Simulation summary

Ga12Au7Sr2 [P-3] by r2SCAN → electrons per atom (filled shells, Au 5d) 9.5, band centre from the Fermi level (filled shells, Au 5d) -5.41 eV, electrons per atom (filled shells, Ga 4s) 1.3, band centre from the Fermi level (filled shells, Ga 4s) -6.12 eV, electrons per atom (filled shells, Ga 4p) 2.2, band centre from the Fermi level (filled shells, Ga 4p) -3.77 eV